Crystal, Symmetry, System, Functional, Remark, Result
trigonal Pb2GeSiO8, "P3, trigonal", -, HSE06@PBE, -, calculated smallest direct gap 3.007 eV
tetragonal ordered Sn0.5Ge0.5, "I-4m2, tetragonal", "+3.6% uniaxial strain along [110], other dimensions held", DFT-PBE, doubtful, energy relative to the unstrained cell 9.990 meV/atom